DFT results

Compound; System; Functional; Remark; E(+1/0) − EV in terms of the 4H-SiC valence band edge [eV]
Si dangling bond (backed by three C) with Sb in place of the Si near the interface of nitrided SiO2 on the polar faces of 4H-SiC; 0.7 Å from interface 1 into the 4H-SiC, Si-face (0001) 4H-SiC in contact with nitrided SiO₂; HISS; "one site in one model; the same calculation in HSE06 missed its lab check"; 0.29